{"formula": "3C-CSi", "case": "substitutional Pb impurity at the Si site (PbSi), defect conc. 1E20/cm³, charge 0", "xc": "r²SCAN + T-matrix and Boltzmann transport", "remark": "this method missed its lab check", "κ_L at 200 K [W/(m K)]": 206, "κ_L at 400 K [W/(m K)]": 148, "κ_L at 600 K [W/(m K)]": 112}